Formula & Space group & Method & Magnetic moment per atom [μB per atom] \\
\hline
Bi2Ga4O9 & Pbam & r2SCAN+rVV10 & 0.0 \\
Mg3Sb2 & Ia-3 & r2SCAN+rVV10 & 0.0 \\
Ra3Zn2Ga & C2/c & DFT-r2SCAN & 0.0 \\
triclinic Ru$_8$Al$_7$PdO$_{32}$ & P-1 & DFT-r2SCAN & 0.0 \\